Q: What does DD-PBE0 on HSE06 geometries give for B on Al's site next to Ga on Al's site in wurtzite AlN (P63mc) (charge +1, spin 1/2, about C1 symmetry, nucleus: Al with 4 N at 1.87 to 1.90 Å, 1.9 Å from the atom with the most spin)?
A: The ²⁷Al CQ is 5.60 MHz and the spin-up minus spin-down electron count in the atom's Voronoi cell is 0.002 electrons.

Q: What does DD-PBE0 on HSE06 geometries give for Zr on Al's site next to Zr on Al's site in α-Al2O3 (R-3c) (charge -1, spin 1/2, about Ci symmetry, nucleus: Al with 6 O at 1.85 to 2.00 Å, 2.91 Å from the atom with the most spin, mean of 2 alike)?
A: The ²⁷Al CQ is 2.69 MHz and the spin-up minus spin-down electron count in the atom's Voronoi cell is 0.002 electrons.